Computed values

crystal & theory & remark & migration barrier of the Zr_Rh–V_Rh complex [eV] \\
\hline
lattice diffusion of Zr in Rh & PBEsol & the same calculation in r2SCAN missed its lab check & 1.94 \\